HCl/a-HfO2 (6.7 F nm⁻²), coverage 0.84 per nm², intact | r2SCAN+rVV10 (remark: one small patch, and a learned potential made the glass; the surface is metastable, as it has a lower form; at best metastable, as a reacted form is lower in r2SCAN+rVV10) | shortest bond from adsorbate Cl to surface Hf: 2.84 Å | shortest hydrogen bond (Cl-H···F, from the adsorbate's H to the acceptor): 1.97 Å | largest change in Cl-H bond length on adsorption: 0.027 Å
Cl(ads) on HfN(100), Hf/N-terminated | rev-vdW-DF2 (remark: the program warned about an electronic state) | shortest bond from adsorbate Cl to surface Hf: 2.46 Å